## Sc3Se in Cmcm
DFT (r2SCAN) results
G: 48 GPa
modulus of elasticity in tension: 119 GPa